crystal; space group; case; theory; remark; result
NH₂/H-terminated AlN(101̄0) (one NH₂ on each surface Al, one H on each surface N); -; "band of the bend of NH bonded to Al and Hf (the higher in wavenumber of 2 such; one mode per cell) at the reacting site after the step N-H* + HfCl4 → N-HfCl3* + HCl, 0.9 nm² cell"; r²SCAN+rVV10; "noisy force constants; the product may have lower forms"; vibrational frequency in the harmonic approximation 977 1/cm
(001)-oriented Si with an otherwise H-saturated 2×1 surface reconstruction; -; reaction SiF4(g) → SiF3* + F* (dissociative adsorption) at the two atoms of one dimer (bare Si and bare Si), 2.36 nm² cell; HSE06-D3(BJ)//r²SCAN+rVV10 with a ωB97M-V cluster correction; r2SCAN+rVV10 missed its lab check on barriers; "intrinsic activation energy (adsorbed state to transition state) 0.26 eV; E(TS) − E(separated reactants) -0.03 eV; ΔE‡_rev 2.00 eV; overall Ea (max. rise from any state to a later state) 0.26 eV"
wurtzite AlN with Ga on 66.7% of the cation sites; -; stress-free, one quasi-random Ga32Al16N48 cell; DFT-LDA; -; "cell length a 3.130 Å; unit-cell dimension along the c axis 5.084 Å"
H interstitial in 5:1:3 (In:Ga:Zn) amorphous In-Ga-Zn oxide; -; 168-atom sample no. 6; DD-PBE0 + transition-state theory with r²SCAN prefactors; "a learned potential made the glass; the activation energy is too high, to judge by measurements"; "log₁₀(D / cm² s⁻¹) in charge state +1 at 100 °C -19.0; log₁₀(D / cm² s⁻¹) in charge state +1 at 200 °C -15.2; log₁₀(D / cm² s⁻¹) in charge state +1 at 300 °C -12.7; log₁₀(D / cm² s⁻¹) in charge state +1 at 400 °C -10.9"
PhSH adsorbed on amorphous SiO2 with 4.1 OH per nm²; -; coverage 0.69 per nm², intact; r²SCAN+rVV10; "this method missed its lab check; one small patch, and a learned potential made the glass; the surface is metastable, as it has a lower form"; adsorption energy, defined as E(adsorbate/surface) − E(surface) − E(free adsorbate) -0.94 eV
clean (0001) surface of ruthenium; -; "reaction Hf(NMe2)4 → C8H23HfN4* + H* (by C-H scission; Hf(NMe2)4 = tetrakis(dimethylamido)hafnium), 1.01 nm² cell"; r²SCAN+rVV10; "this method missed its lab check on barriers; crowded by its periodic images"; "barrier height measured from the adsorbed state 0.43 eV; transition-state energy referenced to the reactants at infinite separation -3.57 eV"
SiH2CH3 adsorbed on Co(0001); -; -; rev-vdW-DF2; -; "shortest Si-Co distance (adsorbate Si, surface Co) 2.23 Å; shortest H-Co distance (adsorbate H, surface Co) 1.56 Å; C-H bond length of the adsorbed species 1.10 Å; C-Si bond length of the adsorbed species 1.87 Å; length of the longest Si-H bond within the adsorbed species 1.81 Å"
Mo(321) surface reaction H* + AlCl* → HCl* + Al*; -; -; r²SCAN+rVV10//rev-vdW-DF2; this method puts whole depositions too far uphill; reaction energy at infinite separation of the adsorbed species 2.51 eV
amorphous InGaZnO4; -; "O atom (bonded to 1 In, 1 Ga and 1 Zn; 2.68 Å from the defect) at interstitial H (charge +1; as a hydroxyl; nearest metals Zn at 2.3 Å, Zn at 2.5 Å, In at 2.5 Å, In at 2.6 Å and In at 2.8 Å)"; LAK on r²SCAN geometries; "such values missed their lab check; a learned potential made the glass"; ¹⁷O quadrupolar coupling constant C_Q 5.02 MHz
gas-phase reaction Hf(MeCp)2(CH3)2 + cyclo[NHSiH2NHSiH2] → Hf(cyclo[NSiH2NHSiH2])(MeCp)(CH3)2 + MeCpH; -; "second reactant: a molecular model of a silazane ring of two Si; surface modeled: silicon nitride; MeCpH: 1-methylcyclopentadiene"; ωB97M-V//ωB97X-D3(BJ); "not checked against measurements; a structure keeps a stray imaginary mode"; "reaction enthalpy ΔHr (298 K) 61.1 kJ mol⁻¹; free enthalpy of reaction ΔrG at 100 °C and 1 bar 42.4 kJ mol⁻¹; free enthalpy of reaction ΔrG at 200 °C and 1 bar 38.5 kJ mol⁻¹; free enthalpy of reaction ΔrG at 300 °C and 1 bar 34.9 kJ mol⁻¹; free enthalpy of reaction ΔrG at 400 °C and 1 bar 31.5 kJ mol⁻¹"
Ca and Ge co-doped wurtzite AlN (25% and 25% of cation sites, respectively); -; stress-free, one quasi-random Al24Ca12Ge12N48 cell; HSE; not checked against measurements; "cell length a 3.282 Å; unit-cell dimension along the c axis 5.185 Å"
Rb₃Au₇; Cmmm; r2SCAN structure, axes a < c < b; PBEsol + Boltzmann transport with a constant relaxation time; "the same calculation in r2SCAN missed its lab check on Hall coefficients for a constant mean free path; a component's sign depends on the scattering that is assumed; so anisotropic that a polycrystal's value can lie far from the mean"; "ordinary low-field Hall coefficient RH for B ∥ a at 295 K (negative for electrons) -2.27 ×10⁻¹⁰ m³/C; ordinary low-field Hall coefficient RH for B ∥ b at 295 K (negative for electrons) -0.877 ×10⁻¹⁰ m³/C; low-field ordinary RH (295 K, H ∥ c) 6.92 ×10⁻¹⁰ m³/C; ordinary ⟨RH⟩ (295 K, B → 0, orientation average) 1.26 ×10⁻¹⁰ m³/C"
the gas-phase ion-pair formation e⁻ + Hf(OiPr)4 → Hf(OiPr)3⁺ + OiPr⁻ + e⁻; -; -; PBE0-D3(BJ)//ωB97X-D3(BJ); not checked against measurements; 0 K thermochemical threshold energy 9.04 eV
Pca2₁ Hf₀.₅Zr₀.₅O₂ with In on 12.5% and Ta on 12.5% of the cation sites; -; stress-free, one quasi-random Hf12Zr12In4Ta4O64 cell; GGA-PBEsol; not checked against measurements; "cell length a 5.247 Å; cell length b 5.023 Å; unit-cell dimension along the c axis 5.059 Å"
cubic yttria; -; Clᵢ; r²SCAN with HSE06 band edges + a polaron self-interaction correction; "a lower state may be missing; the guest may have taken a host atom's site; a charge may not be stable; such peaks were too low in GaN"; emission maximum assuming radiative electron capture by a center of charge 0 2.54 eV
tantalum monocarbide; Fm3̄m; O bound to the C vacancy, O next to 6 Ta; r²SCAN+rVV10 on rescaled r²SCAN geometries; not checked against measurements; "binding energy of interstitial oxygen to the vacancy excluding ZPE (positive for attraction) 5.06 eV; energy released when the vacancy captures an interstitial O atom (positive if exothermic, with r²SCAN zero-point correction) 5.13 eV"